Task: estimate the r2SCAN result for Fe₅Ga in P4/mmm (using the Fe₅Si cell parameters).
Answer: D(E) averaged from about 0.2 eV below to about 0.2 eV above EF 0.551 states/eV per atom, spin polarisation near the Fermi level -47.26 %, modulus of rigidity (Hill average) 71.64 GPa, polycrystalline Young's modulus (Hill) 191.2 GPa, elastic stiffness constant C11 226.9 GPa and elastic stiffness constant C12 184.0 GPa

Q: What does r2SCAN give for Nd₃GeN in Pm3̄m?
A: The D(E) averaged from about 0.2 eV below to about 0.2 eV above EF is 1.149 states/eV per atom, the spin polarisation near the Fermi level is 75.15 % and the max. atomic spin moment ms is 3.030 Bohr magnetons.

Q: What does r2SCAN give for V₂TiZr₂N₅ in R3m?
A: The D(E) averaged from about 0.2 eV below to about 0.2 eV above EF is 0.506 states/eV per atom.

Task: estimate the r2SCAN result for Ag₄In₃Sb in Cmmm (remark: doubtful).
Answer: D(E) averaged from about 0.2 eV below to about 0.2 eV above EF 0.392 states/eV per atom

Q: What does LDA give for Ba₂N in R3̄m?
A: The D(E) averaged from about 0.2 eV below to about 0.2 eV above EF is 0.676 states/eV per atom and the ⟨vF⟩ is 2.771 10⁵ m/s.

Task: estimate the PBEsol result for Au₅Si in C2/m.
Answer: D(E) averaged from about 0.2 eV below to about 0.2 eV above EF 0.285 states/eV per atom

Task: estimate the OFR2 result for TaSi₂ in C2/m (ε_[001] = -3%, uniaxial).
Answer: D(E) averaged from about 0.2 eV below to about 0.2 eV above EF 0.557 states/eV per atom

Task: estimate the WC result for Zr₆PdBi₂ in P6̄2m.
Answer: D(E) averaged from about 0.2 eV below to about 0.2 eV above EF 0.733 states/eV per atom

Task: estimate the PBEsol result for Ni₃Au₂AgBi₂ in Amm2 (using the Ni₃Au₂AgSn₂ cell parameters).
Answer: D(E) averaged from about 0.2 eV below to about 0.2 eV above EF 0.509 states/eV per atom

Task: estimate the MS2 result for TiFe₃Al₂ in P4/mmm.
Answer: D(E) averaged from about 0.2 eV below to about 0.2 eV above EF 0.415 states/eV per atom, spin polarisation near the Fermi level -53.97 % and max. atomic spin moment ms 1.292 Bohr magnetons

Task: estimate the rev-vdW-DF2 result for Ge4SiC5 in R3m (at 8 GPa).
Answer: D(E) averaged from about 0.2 eV below to about 0.2 eV above EF 0.242 states/eV per atom

Task: estimate the PBEsol result for Y₃Ru₂In in P4/mmm (ε_[100] = -1%, uniaxial).
Answer: D(E) averaged from about 0.2 eV below to about 0.2 eV above EF 0.531 states/eV per atom, strain energy per atom 0.718 meV per atom and uniaxial stress (tension positive) -1.129 GPa

Q: What does PBEsol give for SrPbH₆ in R3̄?
A: The D(E) averaged from about 0.2 eV below to about 0.2 eV above EF is 0.071 states/eV per atom, the modulus of rigidity (Hill average) is 17.32 GPa, the polycrystalline Young's modulus (Hill) is 43.00 GPa, the elastic stiffness constant C11 is 53.65 GPa, the elastic stiffness constant C12 is -0.19 GPa and the elastic stiffness constant C13 is 11.36 GPa.

Q: What does LDA give for ZrTa2C in Cmmm?
A: The D(E) averaged from about 0.2 eV below to about 0.2 eV above EF is 0.543 states/eV per atom and the ⟨vF⟩ is 3.516 10⁵ m/s.

Q: What does AM05 give for NbWB₂ in Amm2?
A: The D(E) averaged from about 0.2 eV below to about 0.2 eV above EF is 0.366 states/eV per atom and the ⟨vF⟩ is 5.979 10⁵ m/s.

Task: estimate the r2SCAN result for RhCuO₃ in C2/m (remark: doubtful: the average over energy may be far from the value at the Fermi level itself, and can even change the other way).
Answer: D(E) averaged from about 0.2 eV below to about 0.2 eV above EF 0.761 states/eV per atom